Simulation summary

[r2SCAN+rVV10] TiS2I2 (C2/m, #12): average volume per atom = 29 Å3/atom